DFT results

When tetragonal Be2SeTe (I-42d, No. 122) is calculated with HISS, the calculated bandgap is 3.2 eV.
We ran HSE12s on tetragonal GaZn2SrSi (I4mm, No. 107) (+1.6% uniaxial strain along [100]) and found that its calculated bandgap is 0.0 eV.
We ran hybrid DFT (HSE06) on rhombohedral Cd3MgS2Se2 (R3m, No. 160) (at 3 GPa) and found that its calculated bandgap is 1.9 eV.
We ran hybrid DFT (HSE06) on WC-type TaN (+0.75% biaxial strain in the (10-10) plane) and found that its calculated bandgap is 0.0 eV. In the lab, unstrained TaN (ε, hexagonal, P-62m) shows a band gap of 0 eV (a metal, no gap).